Simulation summary

Calculations on CCCHCO(a) → CHCO(a) + C2(a) on the tungsten (110) surface with harmonic transition-state theory on r²SCAN+rVV10//rev-vdW-DF2 (remark: the same calculation in rev-vdW-DF2 missed its lab check on barriers) yield a decadic logarithm of the forward rate coefficient in s⁻¹ at 200 °C of 5.7, a decadic logarithm of the forward rate coefficient in s⁻¹ at 300 °C of 7.1, a decadic logarithm of the forward rate coefficient in s⁻¹ at 400 °C of 8.0 and a log10(k_rev/s⁻¹) at 300 °C, per site at unit coverages of -3.3.
Calculations on a Mo-on-Sc substitution (Mo(Sc)) in cubic Sc2O3 (Ia-3) (on the 8a site with 6 O neighbours at a mean 2.12 Å) with r²SCAN with HSE06 band edges (remark: less sure for a partly filled d or f shell; the host's gap may be too narrow) yield a (−/0) charge transition level above the VBM of 5.26 eV and a (−/0) charge transition level below the CBM of 0.43 eV.